First-principles data

ordered Hg0.25Cd0.75S0.875Se0.125 (P3m1, #156)
functional: DFT-HSE06
calculated smallest direct gap: 1.287 eV

Mg2Al2CdS6 (C2/m)
functional: BEEF-vdW
calculated smallest direct gap: 1.957 eV

Na2AgTlF6 (R3, #146), -2% biaxial strain in the (11-20) plane
functional: B3LYP
calculated smallest direct gap: 3.100 eV

C18H14O2S2 (P-1)
functional: GW (G0W0@r²SCAN)
calculated smallest direct gap: 2.539 eV